r2SCAN predicts that ZrMnZn3Hg (R3m) (+2.4% uniaxial strain along [0001], other dimensions held) (remark: doubtful) has a strain energy per atom of 3.541 meV atom⁻¹ and a uniaxial stress σ (positive in tension) of 2.417 GPa.